Q: What does r2SCAN meta-GGA give for MgAgSb (magnesium silver antimonide) [No. 62]?
A: The color coordinate L* is 78, the colour parameter a* is -1, the b* value is -2 and the CIELAB chroma is 2.

Q: What does r2SCAN meta-GGA give for lanthanum rhodium germanide (LaRh$_2$Ge$_2$) [No. 129]?
A: The color coordinate L* is 73, the colour parameter a* is 2, the b* value is 1 and the CIELAB chroma is 2.

Q: What does r2SCAN meta-GGA give for CGe$_3$Pr$_5$ [No. 193]?
A: The color coordinate L* is 72, the colour parameter a* is -2, the b* value is 4 and the CIELAB chroma is 4.

Task: estimate the r2SCAN meta-GGA result for magnesium cobalt germanide (MgCoGe$_2$) [No. 63].
Answer: color coordinate L* 77, colour parameter a* 3, b* value -1 and CIELAB chroma 3

Q: What does r2SCAN meta-GGA give for lanthanum tantalum platinum silicide (La$_2$TaPt$_3$Si$_4$) [No. 115]?
A: The color coordinate L* is 75, the colour parameter a* is 2, the b* value is 0.00 and the CIELAB chroma is 2.

Q: What does r2SCAN meta-GGA give for Al8Si [I4/mmm]?
A: The color coordinate L* is 95, the colour parameter a* is 0.00, the b* value is -1 and the CIELAB chroma is 1.

Task: estimate the r2SCAN meta-GGA result for TaVRh [P4mm].
Answer: color coordinate L* 81, colour parameter a* 3, b* value 3 and CIELAB chroma 4

Task: estimate the r2SCAN meta-GGA result for Ni4DyB [P6/mmm, no. 191].
Answer: color coordinate L* 83, colour parameter a* 0.00, b* value 4 and CIELAB chroma 4